Calculated properties

r²SCAN+rVV10 predicts that La₂Sn₅ (space group Cmmm) has a magnetic moment of 0.00 Bohr magnetons per atom.
derived from a search for surface states (r²SCAN) gives AgNbO₃ (space group Cmcm) (remark: may differ on a face or cut of like energy; a learned potential puts a cut that couldn't be used 0.12 J/m² lower; the crystal distorts in a learned potential) a semilocal Eg(surface)/Eg(bulk) of 85 %.
r²SCAN+rVV10 predicts that a (0 1 0)-oriented Sr₃Ga₂O₆ surface (space group P1) has a surface formation energy of 1.19 J m-2.
r2SCAN predicts that Pt₂HfGe (space group Cmcm) has a volume per atom of 16.6 A^3/atom.
band alignment (HSE06, as a correction to r²SCAN+rVV10) predicts that a (0001)-oriented MgHfO₃ surface (space group R-3) (against: TiO2) (remark: about 1.5 eV more on a face of like energy) has an energy barrier for hole transfer from rutile-phase TiO₂ calculated with HSE06 of -1.61 eV and a HSE06 minimum band offset relative to rutile TiO₂ of -1.61 eV.
r2SCAN gives a (1 0 0)-oriented Bi₈CuAl₇(BO₃)₁₆ surface (space group P1) a surface formation energy of 0.94 J m-2.
r2SCAN gives LiWSbO₆ (space group Pna2₁) a volume per atom of 12.4 A^3/atom.
r²SCAN+rVV10 predicts that Mg4Te3S (space group Pmm2) has a mass density of 3.51 g/cm^3, an energy above the convex hull of competing phases of 44 meV per atom and a cohesive energy (E_coh) of 3.38 eV per atom.
r2SCAN predicts that the (310) surface of Lu2PdO4 (space group Cmce) has a surface formation energy of 1.61 J m-2.
r2SCAN gives a (0 1 0)-oriented Sc₅GeSe₅ surface (space group C2/m) a surface formation energy of 0.54 J m-2.
r²SCAN+U gives Li₁₆Mn₇MoTe₈O₄₈ (space group R3) a magnetic moment of 0.29 Bohr magnetons per atom.
r2SCAN predicts that Ag₂O₃ (space group Fdd2) has a mass density of 7.00 g/cm^3, an energy above the convex hull of competing phases of 86 meV per atom and a cohesive energy (E_coh) of 2.90 eV per atom. Experiment gives Ag2O3 (Fdd2) a density of 7.084 g/cm³.